First-principles data

## HfSiO<sub>4</sub> (hafnium orthosilicate) (Cmmm, orthorhombic), (010) surface plane, 9.8 Å thick
DFT (PBEsol) results
mean nearest-neighbour distance: 1.860 Å
height difference between the highest and lowest nuclei in the film: 8.915 Å
min. internuclear distance: 1.737 Å

## GeC (germanium carbide) (P6<sub>3</sub>/mmc, hexagonal), isolated sheet, 4-layer slab
HSE06@PBE results
calculated E<sub>g</sub>^dir: 1.278 eV

## InAlO<sub>3</sub> (Cm, monoclinic), neutral indium-on-aluminum antisite (InAl) (6-fold site), 30-site supercell, all Δμ = 0 relative to the elemental phases
DFT (PBEsol) results
defect formation energy: 3.68 eV

## Ga4Sc3AlP8 (Fmm2)
DFT (PBE) results
calculated band gap E<sub>g</sub>: 1.11 eV

## ZrNbN<sub>2</sub> (Pmma, orthorhombic), oxygen-for-nitrogen substitution (ON) (next to 2 Nb and 4 Zr), 6.25% O-doped
DFT (PBEsol) results
unit-cell edge length a: 5.492 Å
lattice parameter b: 3.050 Å
lattice constant c: 5.292 Å
average bond length at the dopant site (6 nearest neighbors): 2.270 Å
volume change per atom: 0.092 %

## ZrHf<sub>3</sub>O<sub>8</sub> (Cmmm, orthorhombic)
HSE06@PBE results
calculated E<sub>g</sub>^dir: 5.698 eV

## TaSSe (R3m, rhombohedral), isolated sheet, 2-layer slab
PBE+D3(BJ) results
cleavage energy: 0.58 J/m2

## alpha-lithia, (111) surface plane, 16.0 Å thick
HSE06@PBE results
calculated E<sub>g</sub>^dir: 4.317 eV

## CaCuP (P6<sub>3</sub>/mmc, hexagonal), magnesium-for-copper substitution (MgCu), 1/8 substitution
SCAN results
remark: doubtful
mean density of states in a window of roughly ±0.4 eV centred on E<sub>F</sub>: 0.209 states/eV per atom

## Ta<sub>2</sub>TiC<sub>3</sub> (Immm, orthorhombic), (001) surface plane, 9.4 Å thick
DFT (PBE) results
surface energy: 3.65 J/m2

## HfTiGe<sub>2</sub>Si<sub>2</sub> (F222, orthorhombic), (110) surface plane, 8.6 Å thick
PET-OMat-S (machine-learned potential) results
surface energy: 1.73 J/m2

## Na<sub>3</sub>PS<sub>4</sub> (sodium tetrathiophosphate), film with its surfaces parallel to the (001) planes, slab thickness of about 14 Å, indexed in the ordered cell, S atoms nearest the surface replaced with Te
HSE06@PBE results
E<sub>vac</sub> − E<sub>VBM</sub>: 6.14 eV

## monoclinic NaOH (P21/m), (010) surface, 5.1 Å film
DFT (PBEsol) results
electron affinity (EA): 1.70 eV

## La2Ni2I (P-6m2)
DFT (PBEsol) results
mean density of states in a window of roughly ±0.2 eV centred on E<sub>F</sub>: 0.920 states/eV per atom

## TaMoS<sub>2</sub>Te<sub>2</sub> (P3m1, trigonal), arsenic-for-sulfur substitution (AsS) (next to 3 Mo), 1/8 substitution
PBE+D3(BJ) results
remark: doubtful: the cell may not be fully relaxed
substitution energy: 1.50 eV

## cubic barium difluoride (Fm-3m, cubic), (111) surface plane, 7.2 Å thick
DFT (PBE) results
E<sub>vac</sub> − E<sub>VBM</sub>: 7.20 eV

## GeSb<sub>2</sub>Te<sub>4</sub> (GST-124) (R3m, rhombohedral)
PET-MAD-S 1.6 (machine-learned potential) results
remark: doubtful: it includes the strain energy of another functional's geometry
E<sub>f</sub>: -0.10 eV per atom
measured: GeSb2Te4 (layered tetradymite-like, R-3m): formation enthalpy -79.14 kJ/mol (298 K, silver-saturated, extrapolated from 455-505 K, EMF of galvanic cells)

## InAlAsP (P3m1, trigonal), tin-for-arsenic substitution (SnAs), 1/9 substitution
r2SCAN meta-GGA results
remark: doubtful: the moment doesn't fit the electron count, so bands are partly filled on this k-mesh
net spin magnetic moment per cell: 0.501 μB
highest spin moment of any atom: 0.111 μB

## RuNiAl3 (I4mm), (110) surface, 8.7 Å film
DFT (PBE) results
mean density of states in a window of roughly ±0.2 eV centred on E<sub>F</sub>: 0.459 states/eV per atom

## SrFe<sub>2</sub>As<sub>2</sub> (strontium iron arsenide) (I4/mmm, tetragonal), (101) surface plane, 7.5 Å thick
DFT (PBE) results
remark: doubtful
surface energy: 1.16 J/m2

## Mg3S2Te (P3m1), Zn substituting for Mg (next to 1 S and 3 Te), 1 in 12
DFT-LDA results
remark: doubtful: it includes the strain energy of another functional's geometry
substitution energy: 0.71 eV

## ScAlN<sub>2</sub> (C2/m, monoclinic), carbon-for-nitrogen substitution (CN) (next to 3 Al and 3 Sc), 1/24 substitution
optB86b-vdW results
calculated widest band gap in the vicinity of the Fermi level: 0.628 eV
calculated E<sub>gap</sub> (HOMO-LUMO): 0.000 eV

## TlGa<sub>3</sub>Ge<sub>4</sub>Te<sub>4</sub> (Cm, monoclinic), isolated sheet, 1 ML
PBE+D3(BJ) results
calculated E<sub>g</sub>^dir: 0.424 eV

## HfZrO<sub>4</sub> (hafnium zirconate) (Pmmn, orthorhombic), (010) surface plane, 3.6 Å thick
r2SCAN meta-GGA results
mean nearest-neighbour distance: 1.984 Å
height difference between the highest and lowest nuclei in the film: 1.896 Å
min. internuclear distance: 1.972 Å